1. Zr7HfN8O4 [Imm2, no. 44]: DFT-HSE06 mixing enthalpy with respect to I4/mmm Hf2N2O and I4/mmm Zr2N2O 0.246 meV atom⁻¹